{"formula": "ordered Mg3PdAl0.5Ga0.5", "sg": "Pmm2", "case": "-0.5% uniaxial strain along [010]", "xc": "HSE06", "mean density of states in a window of roughly ±0.2 eV centred on EF [states/eV per atom]": 0.304, "uniaxial stress (+ tensile, − compressive) [GPa]": -0.425}
{"formula": "Ti3Mn5Co3Zn", "sg": "P3m1", "xc": "SevenNet-l3i5 (machine-learned potential)", "B0 [GPa]": 179}